Computed values

With r²SCAN, we obtain for calcium fluoride (space group Fm-3m) (CaF2-type, under pure shear stress on (001) along [100]) an interatomic distance of the most elongated Ca-F neighbor pair at 0% applied shear strain of 2.353 Å, an interatomic distance of the most elongated Ca-F neighbor pair at 1.4% applied shear strain of 2.362 Å, an interatomic distance of the most elongated Ca-F neighbor pair at 3.5% applied shear strain of 2.374 Å, an interatomic distance of the most elongated Ca-F neighbor pair at 7% applied shear strain of 2.397 Å, an interatomic distance of the most elongated Ca-F neighbor pair at 10.5% applied shear strain of 2.421 Å and an interatomic distance of the most elongated Ca-F neighbor pair at 14% applied shear strain of 2.447 Å.